{"compound": "wurtzite-type Al0.75Sc0.25N with boron substituted on 8.33% of the cation sites", "system": "(0001) film, biaxial strain ε = -3%, one quasi-random cation arrangement in an Al32Sc12B4N48 cell", "method": "r2SCAN+rVV10", "remark": "this method missed its lab check", "thickness coupling coefficient kt² [%]": 6.6}
{"compound": "parallel bilayer of PtS2 on H-MoTe2 in AbA CaB stacking", "system": "atomic planes listed from the bottom, A/B/C for anions, layers strained to share one in-plane unit cell", "method": "DFT-LDA", "remark": "not checked against measurements", "calculated bandgap [eV]": 0.6}
{"compound": "CH2CC* → CHCC* + H* on the Sc/Si-terminated ScSi(010) surface (lattice constants c < a < b)", "method": "harmonic transition-state theory on r2SCAN+rVV10//rev-vdW-DF2", "remark": "the same calculation in rev-vdW-DF2 missed its lab check on barriers; the program warned about an electronic state", "log10 of the backward rate constant in site⁻¹ s⁻¹ at 300 °C and unit coverages": 3.2}
{"compound": "Ru(0001) (clean)", "system": "band of the C-H stretch of CH bonded to two C and Ru (the lower in wavenumber of 2 such; 2 modes per cell) at the reacting site after the step aniline → NHPh* + H* (aniline dissociates at a bond to H), 1.0 nm² surface cell", "method": "rev-vdW-DF2", "remark": "such values missed their lab check in r2SCAN+rVV10; the product may have lower forms", "mean harmonic wavenumber weighted by IR intensity [cm⁻¹]": 2987}
{"compound": "the gas-phase reaction CH3F → CHF + H2", "method": "ωB97M(2)//PBE0-D3(BJ)", "remark": "not checked against measurements", "Δ_rH(298 K) [kJ/mol]": 388.0}
{"compound": "the gas-phase dissociative ionization e⁻ + SiHFCl → SiFCl⁺ + H + 2 e⁻", "method": "ωB97M-V//ωB97X-D3(BJ)", "remark": "not checked against measurements", "thermodynamic energy threshold E_thr at 0 K [eV]": 11.83}
{"compound": "gas-phase dissociation AuMe(N2) → Au(N2) + CH3", "method": "B2GP-PLYP-D3(BJ)//ωB97X-D3(BJ)", "remark": "not checked against measurements; a ligand is only loosely held, with no true bond", "0 K bond dissociation energy [eV]": 3.22}
{"compound": "gas-phase ion-pair formation e⁻ + SnMe3(tBu) → SnMe2(tBu)⁺ + CH3⁻ + e⁻", "method": "B2GP-PLYP-D3(BJ)//ωB97X-D3(BJ)", "remark": "not checked against measurements", "thermodynamic energy threshold E_thr at 0 K [eV]": 9.10}
{"compound": "Mo(110) (clean surface)", "system": "C atom (bonded to 2 H and 2 C; C-C 1.52 Å) of intact adsorbed BuNH2, areal coverage of 0.89 per square nanometer", "method": "r2SCAN ΔSCF on r2SCAN+rVV10 geometries", "remark": "its lab check passed, but had no case like this; the hole is probably overscreened in this small cell", "E_B(C 1s) (E_F = 0, calibrated to one experimental line) [eV]": 285.19}
{"compound": "monoclinic HfO2", "space_group": "P21/c", "system": "F on O's site next to a vacancy of O, on the O site with 4 Hf neighbours at a mean 2.20 Å and the O site with 3 Hf neighbours at a mean 2.08 Å, net spin 0 μB at charge +1 and 1 μB at charge 0", "method": "HISS", "remark": "the host also self-traps holes; such values missed their lab check", "photon energy of vertical emission on hole capture at charge 0, if radiative [eV]": 4.79, "vertical excitation energy from the VBM to the defect level, initial charge state +1 [eV]": 6.56}
{"compound": "dissociation of adsorbed SiCl3I into adsorbed SiCl2I and Cl on the Co/Si-terminated CoSi(100) surface", "method": "r2SCAN+rVV10//rev-vdW-DF2", "remark": "not checked against measurements; the slab's lower magnetic state isn't used", "reaction energy for separately adsorbed reactants and products [eV]": -1.42}
{"compound": "reaction Al(C2H5)2* + RhCl3* → Al(C2H5)2Cl* + RhCl2* on the Al/Rh-terminated RhAl(110) surface", "method": "rev-vdW-DF2", "remark": "this method missed its lab check; no saddle, as the path falls straight to the products; the top lies below the separated reactants or products", "top of the proposed energy profile, referenced to the individually adsorbed reactants [eV]": -0.15}
{"compound": "CoSi2", "space_group": "Fm-3m", "system": "Ti on Si's site", "method": "r²SCAN", "remark": "not checked against measurements", "ΔE_f relative to the most stable Ti site (Co-rich limit set by E_f = 0 for a native defect) [eV]": 0.73, "ΔE_f relative to the most stable Ti site (Si-rich limit set by E_f = 0 for a native defect) [eV]": 1.20, "formation energy above that of the most favorable Ti site, for chemical potentials at the middle of their allowed range [eV]": 0.96}
{"compound": "WI4 adsorbed on Si-terminated tetragonal WSi2(112)", "method": "r2SCAN+rVV10//rev-vdW-DF2", "remark": "the same calculation in rev-vdW-DF2 missed its lab check; the surface itself rearranges; some starts fell apart, so it may be short-lived", "adsorbate binding energy (negative = attractive) [eV]": -3.78, "formation energy w.r.t. W(s) + HI(g) + H2(g) [eV]": -4.23}
{"compound": "H interstitial in 1:3:6 (In:Ga:Zn) amorphous In-Ga-Zn oxide", "system": "site-averaged, E_F at the CBM, relative to ½H2", "method": "HSE06 (relaxed in HSE06)", "remark": "a learned potential made the glass; not checked against measurements; some of its traps are shallow in r2SCAN, and may ionise in a larger cell", "energy required to form the defect in charge state -1 [eV]": 0.37}
{"compound": "Si", "space_group": "Fd-3m", "system": "recoiling Si atom, bonded to 4 Si, 144-atom cell at 0 K, kicked along [-1 0.19 0], 47° from pointing at a bonded neighbour, on a line that passes 1.5 Å from the Si atom 4.3 Å ahead, one trajectory after a recoil of 22.6 eV", "method": "HSE06 on r2SCAN geometries", "remark": "not checked against measurements", "max. PE over trajectory frames (perfect lattice taken as zero) [eV]": 20.61}